First-principles data

Task: estimate the PBE0-D3(BJ)//ωB97X-D3(BJ) result for gaseous AsMe2(NEtMe) (name: (ethylmethylamino)dimethylarsine) (remark: not checked against measurements).
Answer: vertical ionization energy 7.72 eV and adiabatic ionization energy 7.05 eV

Task: estimate the ωB97M-V//ωB97X-D3(BJ) result for gaseous InMe2(iPr-amd) (name: (N,N'-diisopropylacetamidinato)dimethylindium) (remark: not checked against measurements).
Answer: vertical ionization energy 7.37 eV and adiabatic ionization energy 7.04 eV

Task: estimate the B2GP-PLYP-D3(BJ)//ωB97X-D3(BJ) result for gaseous Sc(OAc)3 (name: tris(acetato)scandium) (remark: not checked against measurements; an electronic state is unsure).
Answer: vertical ionization energy 11.18 eV

Q: What does ωB97M-V//ωB97X-D3(BJ) give for gaseous Pt(MeCp)HMe2 (name: hydridodimethyl(methylcyclopentadienyl)platinum) (remark: not checked against measurements)?
A: The vertical ionization energy is 8.08 eV, the adiabatic ionization energy (the cation is rearranged) is 7.07 eV, the adiabatic electron affinity (the anion is rearranged) is 0.11 eV and the anion vertical detachment energy (the anion is rearranged) is 2.11 eV.

Q: What does r2SCAN-D4//ωB97X-D3(BJ) give for gaseous Se(NEt2)(OH) (name: (diethylamido)(hydroxo)selenium) (remark: not checked against measurements)?
A: The vertical ionization energy is 8.18 eV, the adiabatic electron affinity is 0.52 eV and the anion vertical detachment energy is 1.92 eV.

Q: What does B2GP-PLYP-D3(BJ)//ωB97X-D3(BJ) give for gaseous CrO2H(NMe2) (name: (dimethylamido)hydridodioxochromium) (remark: not checked against measurements)?
A: The vertical ionization energy is 10.07 eV.

Q: What does B2GP-PLYP-D3(BJ)//ωB97X-D3(BJ) give for gaseous SbCl2(NEtMe) (name: dichloro(ethylmethylamido)antimony) (remark: not checked against measurements)?
A: The vertical ionization energy is 8.68 eV, the adiabatic electron affinity is 1.43 eV and the anion vertical detachment energy is 2.75 eV.

Task: estimate the B2GP-PLYP-D3(BJ)//ωB97X-D3(BJ) result for gaseous TeMePh (name: methyl(phenyl)tellurium) (remark: not checked against measurements).
Answer: vertical ionization energy 7.44 eV and adiabatic ionization energy 7.42 eV

Task: estimate the ωB97M-V//ωB97X-D3(BJ) result for gaseous Zr(NCO)(NMe2)3 (name: tris(dimethylamido)(isocyanato)zirconium) (remark: not checked against measurements).
Answer: vertical ionization energy 8.20 eV, adiabatic ionization energy 7.35 eV, adiabatic electron affinity 0.04 eV and anion vertical detachment energy 0.80 eV

Q: What does PBE0-D3(BJ)//ωB97X-D3(BJ) give for gaseous TeMe(OSiMe3) (name: methyl(trimethylsiloxo)tellurium) (remark: not checked against measurements)?
A: The vertical ionization energy is 7.73 eV, the adiabatic ionization energy is 7.38 eV, the adiabatic electron affinity is 0.87 eV and the anion vertical detachment energy is 2.17 eV.